hydroxylated α-cristobalite SiO2(101) (single silanols, 4.9 OH/nm²), band of the C-C stretch of CH3 bonded to C (mixed with the C-C stretch of CH bonded to two C and Ru; the higher in wavenumber of 2 such; one mode per cell) at the reacting site after the step O-H* + Ru(EtCp)(dmpd) → O-Ru(dmpd)* + EtCpH (dmpd = 2,4-dimethylpentadienyl), 1.6 nm² per periodic cell
functional: GGA-PBEsol
remark: such values missed their lab check in r2SCAN+rVV10; the product may have lower forms
harmonic wavenumber: 1275 cm-1